| Compound | Symmetry | Case | Functional | Remark | net magnetization [μB/atom] | lab value |
|---|---|---|---|---|---|---|
| LaFe<sub>5</sub> | P6/mmm | - | r2SCAN | - | 2.03 | - |
| FeCoMnNi | Pmmm | cell parameters taken from FeCoPtNi | PBEsol | - | 1.86 | unstrained FeCoMnNi (fcc, Fm-3m): saturation moment per atom 0.19 μB (as-cast, not at 0 K) |
| HgMnTe2 | P-3m1 | on the lattice of CdMnTe2 | LDA | - | 0.97 | - |
| CsCrGeO<sub>4</sub> | Pna2<sub>1</sub> | - | PBE+U | - | 0.43 | - |
| Fe5PtNi4 | P4/mmm | +5.4% shear strain between [100] and [001] | LDA | - | 1.56 | - |
| H2NiSO5 | C2/c | +2% uniaxial strain along [001], other dimensions held | PBE | - | 0.22 | - |
| Co<sub>7</sub>Rh | Amm2 | - | PBEsol | - | 1.45 | - |
| Cr3PtN | Pm-3m | +2.4% biaxial strain in the (111) plane | PBEsol | - | 0.27 | - |
| Rb<sub>2</sub>MnSe<sub>2</sub> | Ibam | +1.2% isotropic strain within the (100) plane | AM05 | - | 1.00 | - |
| L12 Fe<sub>3</sub>Ga | Pm-3m | - | LDA | - | 1.66 | - |
| fluorite PrO2 | Fm-3m | at 8 GPa | r2SCAN | - | 0.33 | - |
| RbK2Fe3F9 (rubidium potassium iron fluoride) | No. 194 | - | r2SCAN | - | 0.54 | - |
| AgCuCo | I4mm | at 3 GPa | vdW-DF | - | 0.54 | - |
| CrF2 | P21/c | +2.4% biaxial strain in the (100) plane, other dimensions held | r²SCAN+rVV10 | - | 1.33 | - |
| CrFeCuIn | P4mm | at 8 GPa | PBEsol | not the ground state | 1.14 | - |
| Ni | Fm-3m | - | PBE | - | 0.64 | saturation moment per atom 0.62 μB (fcc) |
| scacchite (MnCl<sub>2</sub>) | R-3m | - | vdW-DF-C09 | not the ground state | 1.67 | - |
| IrCo<sub>3</sub> | P-6m2 | - | PBE | - | 1.35 | - |
| RuCo<sub>2</sub>Pt<sub>3</sub>Ni<sub>2</sub> | P4mm | - | PBEsol | - | 0.48 | - |
| CeIr3B2 | P6/mmm | - | PBE | - | 0.08 | - |
| BiFeO<sub>3</sub> | P4mm | - | HSE06 | - | 0.00 | BiFeO3 (perovskite): saturation moment per atom 0.01 μB (in a saturating field, 5 K, weak ferromagnetism of canted antiferromagnet, epitaxial film, SQUID magnetometry) |
| Co | Fm-3m | +2.4% isotropic strain within the (001) plane | PBE | - | 1.68 | unstrained Co (fcc, Fm-3m): saturation moment per atom 1.7 μB (approximate value) |
| MoFeIr2B2 | Pmn21 | +2% biaxial strain in the (010) plane, other dimensions held | PBEsol | - | 0.35 | - |
| EuSnN2 | P3m1 | -3% biaxial strain in the (10-10) plane, other dimensions held | PBE | - | 1.65 | - |
| Ti<sub>2</sub>NbVO<sub>8</sub> | Pmmm | +2% isotropic strain within the (100) plane | PBE | - | 0.13 | - |
| CoCl2 | - | sheet, +1% uniaxial strain along a shortest lattice vector | LDA (VWN)+U | - | 1.00 | - |
| VMnAl<sub>2</sub>B<sub>2</sub> | Amm2 | - | LDA | - | 0.14 | - |
| V<sub>3</sub>Mn<sub>3</sub>Sn<sub>2</sub> | P-6m2 | - | revPBE | - | 0.48 | - |
| Cr2MnFe | P4/mmm | - | PBE | doubtful | 0.64 | - |
| MgEu | Pm-3m | -2% [001] uniaxial strain | r2SCAN | - | 3.63 | - |
| NbMnB<sub>2</sub> | Amm2 | - | PBE | - | 0.48 | - |
| V<sub>7</sub>HgO<sub>12</sub> | C2/m | - | r2SCAN | - | 0.05 | - |